W₃MoS₈ in P6̄m2 by rev-vdW-DF2 → theoretical density 6.970 g cm⁻³, mean nearest-neighbour (NN) spacing 2.415 Å, unit cell dimension a 3.169 Å, c-axis lattice parameter 24.76 Å, mean distance between the sulfur site and the 3 closest atoms 2.415 Å
In₂AlSb₂As in P3m1 by PBEsol → theoretical density 5.186 g cm⁻³, mean nearest-neighbour (NN) spacing 2.660 Å, unit cell dimension a 4.427 Å, c-axis lattice parameter 10.85 Å, mean distance between the antimony site and the 4 closest atoms 2.734 Å
MoVC2 in P-3m1 by PBEsol → theoretical density 7.308 g cm⁻³, mean nearest-neighbour (NN) spacing 2.125 Å, unit cell dimension a 2.867 Å, c-axis lattice parameter 5.454 Å, mean distance between the vanadium site and the 6 closest atoms 2.105 Å
InGa₃O₆ in R3̄, R-3 order with 50% unlike pairs by PBE → theoretical density 6.444 g cm⁻³, mean nearest-neighbour (NN) spacing 1.980 Å, unit cell dimension a 5.187 Å, c-axis lattice parameter 27.87 Å
cubic perovskite cesium calcium fluoride in Pm3̄m by PBEsol → theoretical density 4.209 g cm⁻³, mean nearest-neighbour (NN) spacing 2.433 Å, unit cell dimension a 4.493 Å, mean distance between the calcium site and the 6 closest atoms 2.247 Å; vs measured: a = 4.524 Å (cubic perovskite)
BiTaO₄ (bismuth tantalate) in Cmmm by PBEsol → theoretical density 8.908 g cm⁻³, mean nearest-neighbour (NN) spacing 2.040 Å, unit cell dimension a 7.199 Å, lattice parameter b 7.304 Å, c-axis lattice parameter 3.218 Å, mean distance between the tantalum site and the 6 closest atoms 2.013 Å; vs measured: BiTaO4 (phase not stated): density 9.149 g/cm³ (from XRD lattice parameters)
Sr₂SnNbO₆ in P4/mmm by r²SCAN → theoretical density 5.996 g cm⁻³, mean nearest-neighbour (NN) spacing 2.193 Å, unit cell dimension a 4.048 Å, c-axis lattice parameter 8.162 Å, mean distance between the tin site and the 6 closest atoms 2.032 Å
Pb₆C₅Ge in P3m1 by rev-vdW-DF2 → theoretical density 9.107 g cm⁻³, mean nearest-neighbour (NN) spacing 2.350 Å, unit cell dimension a 3.829 Å, c-axis lattice parameter 19.76 Å, mean first-shell distance at the Pb site 2.330 Å